When the (01$\bar{1}$1) facet of Ho$_{2}$O$_{2}$S (holmium oxysulfide) (P$\bar{3}$m1, trigonal) (top layer O, then Ho) is calculated with DFT-r2SCAN, the surface energy is 0.85 J/m².

We ran r²SCAN+rVV10 on the (110) surface of Rb2MnTe2 (Ibam) (ending in Rb over Te) and found that its surface energy is 0.26 J/m².

We ran DFT-r2SCAN on the (121) facet of Ni4 Sc3 Si4 (Immm, orthorhombic) (top layer Ni, then Si) and found that its surface energy is 1.70 J/m².

We ran DFT-r2SCAN on the (20$\bar{1}$) facet of Na2 O10 Te2 U1 (C2/m, monoclinic) (top layer O, then Na) and found that its surface energy is 0.45 J/m².

We ran DFT-r2SCAN on the (100) facet of B6 Cr1 Sc2 (Pbam, orthorhombic) (top layer B, then a half-occupied layer of B and Sc) and found that its surface energy is 3.36 J/m².

We ran DFT-r2SCAN on the (001) facet of Ba$_{2}$Si$_{3}$O$_{8}$ (dibarium trisilicate) (P2$_{1}$/c, monoclinic) (top layer O, then Ba, 2 O, BaSi, O, 2 O, Si, 2 O, Si, Si, 2 O, Si, 2 O, O, BaSi and O) and found that its surface energy is 1.18 J/m².

We ran r²SCAN+U on the (100) facet of Al4 B2 Co1 O10 (P2$_{1}$/c, monoclinic) (top layer a half-occupied layer of Co, then O) and found that its surface energy is 2.04 J/m².

When the (100) surface of Ca2FeGaO5 (Pnma) (ending in 2 O over O) is calculated with r²SCAN+U, the surface energy is 1.26 J/m².

When the (101) facet of C1 N2 O1 Y4 (I4/mmm, tetragonal) (top layer a half-occupied layer of YO, then YN) is calculated with DFT-r2SCAN, the surface energy is 1.61 J/m².

We ran DFT-r2SCAN on the (11-1) surface of M'-YTaO4 (P2/c) (ending in O over 2 O) and found that its surface energy is 0.97 J/m².

We ran DFT-r2SCAN on the (001) facet of N3 Sc1 W1 (P2$_{1}$/m, monoclinic) (top layer N, then W) and found that its surface energy is 0.50 J/m².

When the (001) surface of K2OsCOBr5 (Pnma) (ending in O over Br, C, Br, Br and 2 K) is calculated with r²SCAN+rVV10, the surface energy is 0.19 J/m².